- Ca7NiIr2O12 [R32, No. 155]: r2SCAN+U rms vibrational amplitude of calcium in the c direction at 298 K 0.078 Å, rms thermal displacement of Ca atoms normal to the c axis at 298 K 0.084 Å, rms vibrational amplitude of nickel in the c direction at 298 K 0.070 Å, rms thermal displacement of Ni atoms normal to the c axis at 298 K 0.104 Å, rms vibrational amplitude of iridium in the c direction at 298 K 0.052 Å, rms thermal displacement of Ir atoms normal to the c axis at 298 K 0.061 Å
- MgPtSc2O6 [R-3, No. 148]: DFT-r2SCAN rms vibrational amplitude of magnesium in the c direction at 298 K 0.084 Å, rms thermal displacement of Mg atoms normal to the c axis at 298 K 0.065 Å, rms vibrational amplitude of platinum in the c direction at 298 K 0.054 Å, rms thermal displacement of Pt atoms normal to the c axis at 298 K 0.050 Å, rms vibrational amplitude of scandium in the c direction at 298 K 0.079 Å, rms thermal displacement of Sc atoms normal to the c axis at 298 K 0.062 Å
- CoB2O4 [C2/c, No. 15]: r2SCAN+U root mean square displacement (RMSD) of Co along the crystallographic a axis at 298 K 0.067 Å, b-axis RMS displacement of Co at 298 K 0.070 Å, rms vibrational amplitude of cobalt in the c direction at 298 K 0.061 Å, root mean square displacement (RMSD) of B along the crystallographic a axis at 298 K 0.063 Å, b-axis RMS displacement of B at 298 K 0.061 Å, rms vibrational amplitude of boron in the c direction at 298 K 0.057 Å
- CsNdHgSe3 [Cmcm, No. 63]: r2SCAN+rVV10 root mean square displacement (RMSD) of Cs along the crystallographic a axis at 298 K 0.144 Å, b-axis RMS displacement of Cs at 298 K 0.134 Å, rms vibrational amplitude of cesium in the c direction at 298 K 0.187 Å, root mean square displacement (RMSD) of Nd along the crystallographic a axis at 298 K 0.096 Å, b-axis RMS displacement of Nd at 298 K 0.131 Å, rms vibrational amplitude of neodymium in the c direction at 298 K 0.101 Å
- BaFeN2 [Cmce, No. 64]: DFT-r2SCAN root mean square displacement (RMSD) of Ba along the crystallographic a axis at 298 K 0.100 Å, b-axis RMS displacement of Ba at 298 K 0.097 Å, rms vibrational amplitude of barium in the c direction at 298 K 0.092 Å, root mean square displacement (RMSD) of Fe along the crystallographic a axis at 298 K 0.078 Å, b-axis RMS displacement of Fe at 298 K 0.084 Å, rms vibrational amplitude of iron in the c direction at 298 K 0.076 Å
- MoF3 [R-3c]: r2SCAN+U rms vibrational amplitude of molybdenum in the c direction at 298 K 0.094 Å, rms thermal displacement of Mo atoms normal to the c axis at 298 K 0.106 Å, rms vibrational amplitude of fluorine in the c direction at 298 K 0.136 Å, rms thermal displacement of F atoms normal to the c axis at 298 K 0.134 Å
- kesterite Ag2ZnGeS4 [I-4, No. 82]: DFT-r2SCAN rms vibrational amplitude of sulfur in the c direction at 298 K 0.127 Å, rms thermal displacement of S atoms normal to the c axis at 298 K 0.113 Å
- Al2(Se2O5)(SeO3)2 [Pc, No. 7]: DFT-r2SCAN root mean square displacement (RMSD) of O along the crystallographic a axis at 298 K 0.100 Å, b-axis RMS displacement of O at 298 K 0.098 Å, rms vibrational amplitude of oxygen in the c direction at 298 K 0.095 Å
- BaSrZn2F8 [I-4, No. 82]: DFT-r2SCAN rms vibrational amplitude of fluorine in the c direction at 298 K 0.148 Å, rms thermal displacement of F atoms normal to the c axis at 298 K 0.158 Å
- Tl2TeI6 [P21/c, No. 14]: r2SCAN+rVV10 root mean square displacement (RMSD) of Tl along the crystallographic a axis at 298 K 0.246 Å, b-axis RMS displacement of Tl at 298 K 0.216 Å, rms vibrational amplitude of thallium in the c direction at 298 K 0.233 Å, root mean square displacement (RMSD) of Te along the crystallographic a axis at 298 K 0.161 Å, b-axis RMS displacement of Te at 298 K 0.158 Å, rms vibrational amplitude of tellurium in the c direction at 298 K 0.152 Å
- NiPSe3 [C2/m, No. 12]: r2SCAN+rVV10 root mean square displacement (RMSD) of Ni along the crystallographic a axis at 298 K 0.090 Å, b-axis RMS displacement of Ni at 298 K 0.092 Å, rms vibrational amplitude of nickel in the c direction at 298 K 0.118 Å, root mean square displacement (RMSD) of P along the crystallographic a axis at 298 K 0.080 Å, b-axis RMS displacement of P at 298 K 0.080 Å, rms vibrational amplitude of phosphorus in the c direction at 298 K 0.105 Å
- RbAgO [I4/mmm, No. 139]: DFT-r2SCAN rms vibrational amplitude of rubidium in the c direction at 298 K 0.134 Å, rms thermal displacement of Rb atoms normal to the c axis at 298 K 0.142 Å, rms vibrational amplitude of silver in the c direction at 298 K 0.142 Å, rms thermal displacement of Ag atoms normal to the c axis at 298 K 0.125 Å, rms vibrational amplitude of oxygen in the c direction at 298 K 0.153 Å, rms thermal displacement of O atoms normal to the c axis at 298 K 0.126 Å
- Zr5Al3N [P63/mcm, No. 193]: DFT-r2SCAN rms vibrational amplitude of zirconium in the c direction at 298 K 0.076 Å, rms thermal displacement of Zr atoms normal to the c axis at 298 K 0.086 Å, rms vibrational amplitude of aluminum in the c direction at 298 K 0.143 Å, rms thermal displacement of Al atoms normal to the c axis at 298 K 0.079 Å, rms vibrational amplitude of nitrogen in the c direction at 298 K 0.070 Å, rms thermal displacement of N atoms normal to the c axis at 298 K 0.076 Å
- CuCr(PO4)2 [P21/m, No. 11]: r2SCAN+U root mean square displacement (RMSD) of Cu along the crystallographic a axis at 298 K 0.072 Å, b-axis RMS displacement of Cu at 298 K 0.072 Å, rms vibrational amplitude of copper in the c direction at 298 K 0.068 Å, root mean square displacement (RMSD) of Cr along the crystallographic a axis at 298 K 0.063 Å, b-axis RMS displacement of Cr at 298 K 0.063 Å, rms vibrational amplitude of chromium in the c direction at 298 K 0.062 Å
- KLaSiS4 [P21]: r2SCAN+rVV10 root mean square displacement (RMSD) of K along the crystallographic a axis at 298 K 0.174 Å, b-axis RMS displacement of K at 298 K 0.170 Å, rms vibrational amplitude of potassium in the c direction at 298 K 0.128 Å, root mean square displacement (RMSD) of La along the crystallographic a axis at 298 K 0.103 Å, b-axis RMS displacement of La at 298 K 0.126 Å, rms vibrational amplitude of lanthanum in the c direction at 298 K 0.110 Å
- columbite-type CaNb2O6: DFT-r2SCAN root mean square displacement (RMSD) of O along the crystallographic a axis at 298 K 0.087 Å, b-axis RMS displacement of O at 298 K 0.089 Å, rms vibrational amplitude of oxygen in the c direction at 298 K 0.085 Å